First-principles data

theta-Al2O3, gallium interstitial migration, path: the lowest for long-range travel along one line, charge +3 by HSE06 (remark: a rival form or path lies close; not checked against measurements) -> migration volume (positive if pressure raises the barrier) -0.7 Å^3, ∂Em/∂ε_biax in the (001) plane, tensile strain positive -42 meV/%, dE_m/dε (uniaxial stress ∥ [100], tensile ε > 0) 17 meV/%